1. AlB7N8 (#44): LAK (remark: doubtful: it includes the strain energy of another functional's geometry) ΔEf -1.1 eV atom⁻¹
2. PbSi2C3 (#44), +0.8% uniaxial deformation along [010]: DFT-PBE (remark: doubtful) hole effective mass (harmonic mean over directions) 0.858 mₑ